Calculated properties

When indium on the cadmium site in zinc-blende cadmium selenide (1 in 16) is calculated with PET-OMat-S+D3(BJ) (machine-learned potential), the substitution energy E_sub is 0.28 eV.
We ran PET-OMat-S (machine-learned potential) on antimony on the tellurium site in zinc telluride (ZnTe) (1 in 16) and found that its substitution energy E_sub is 1.24 eV.
We ran r2SCAN+rVV10 on platinum on the nickel site in tetragonal Ni1 Si4 Ti1 (space group #123) (1 in 4) (remark: doubtful: it includes the strain energy of another functional's geometry) and found that its substitution energy E_sub is -0.02 eV.
We ran PET-MAD-S 1.6+D3(BJ) (machine-learned potential) on chlorine on the sulfur site in tungstenite (tungsten disulphide) (space group #194) (under +2% of biaxial strain in the (0001) plane, 1 in 16) and found that its substitution energy E_sub is 0.70 eV.
We ran GGA-PBEsol on tantalum on the titanium site in monoclinic Nb1 Si4 Ti1 (space group #5) (1 in 5) and found that its substitution energy E_sub is 0.97 eV.
When lead on the indium site in cubic indium(III) nitride (1 in 16) is calculated with PET-MAD-S 1.6 (machine-learned potential), the substitution energy E_sub is 1.43 eV.
When bromine on the sulfur site in monoclinic ordered MgS0.5Se0.5 (space group #12) (under -2.4% of biaxial strain in the (11-20) plane ({110} on the underlying cubic axes), 1 in 9) is calculated with GGA-PBEsol (remark: doubtful), the substitution energy E_sub is 1.62 eV.
We ran GGA-PBE on phosphorus on the germanium site (site 1 of 2) in trigonal C1 Ge2 Si3 (space group #156) (1 in 8) (remark: doubtful: it includes the strain energy of another functional's geometry) and found that its substitution energy E_sub is -0.42 eV.